- Sr₇MgRu₈F₄₈ [P1, no. 1]: r2SCAN shear modulus 19 GPa, Young's modulus 47 GPa
- yttrium digermanate [P2₁/c, no. 14]: r2SCAN density 4.69 g/cm³, energy above competing phases 61 meV/atom, cohesive energy 6.05 eV/atom